Simulation summary

- near-interface H interstitial in the o-Hf0.5Zr0.5O2(100)/a-SiO2 stack, 2.3 Å into orthorhombic Hf0.5Zr0.5O2 from interface 1, bonded to 1 O in charge state +1 and to 1 Si in charge state -1: r²SCAN (remark: one site in one model; one charge is only metastable; the H stays a proton, with its electrons on the stack's own atoms; its depth differs with its charge; the same calculation in HSE06 missed its lab check) transition level above valence band of orthorhombic Hf0.5Zr0.5O2 (+1/0) 4.47 eV
- oxygen-vacancy–nitrogen complex near the interface of o-Hf0.5Zr0.5O2(100) grown on a-Al2O3, d_int = 0.7 Å (in a-Al2O3, from interface #1): TASK (remark: one site in one model; the glass itself may hold the carrier; the passivant doesn't stay bonded at the defect; the defect moves or rebonds away from this site; includes a wider rearrangement of the stack; the same calculation in HSE06 missed its lab check) transition level above valence band of orthorhombic Hf0.5Zr0.5O2 (+4/+2) 0.69 eV